compound & space group & system & functional & remark & substitution energy [eV] \\
\hline
Zr4SiC2 & Cmcm & Cl substituting for C, 1 in 8 & r2SCAN+SOC & doubtful: it includes the strain energy of another functional's geometry & 0.16 \\
rhombohedral Ni1 Pd3 Se6 & #146 & Br substituting for Se (site 1 of 2), substituted fraction x = 1/24 & LDA & doubtful: it includes the strain energy of another functional's geometry & -0.12 \\
CuAl2-type FeGe$_2$ & - & Sb substituting for Ge, substituted fraction x = 1/16 & r2SCAN & - & 0.45 \\
rhombohedral Fe3 Mg2 P1 & #166 & Zn substituting for Fe, substituted fraction x = 1/12 & LDA & not the ground state; doubtful: it includes the strain energy of another functional's geometry & 0.32 \\